- La2Zn2In (100) surface (P4/mbm), 7.2-Å-thick slab: r2SCAN+SOC work function Φ 2.66 eV
- Ba2CaNbO6 (010) surface (C2/m), 5.9-Å-thick slab: r²SCAN work function Φ 5.22 eV
- V2MoPd (110) surface (P4/mmm), 4.3-Å-thick slab: r2SCAN+SOC work function Φ 4.40 eV
- Fe4PtNi (110) surface (Pmmm), 6.2-Å-thick slab: PBEsol work function Φ 5.01 eV
- Zr4AlC2Sb (P-6m2), (11-20) surface, 8.3 Å film: r2SCAN+SOC work function Φ 3.38 eV
- LaYRhCu, (110) film, about 10 Å thick: PBEsol+U work function Φ 2.84 eV
- SrZrPd2 (P4/mmm), (110) surface, 9.6 Å film: HISS work function Φ 2.95 eV
- B2 SmTl (110) surface, 5.5-Å-thick slab: r²SCAN work function Φ 2.99 eV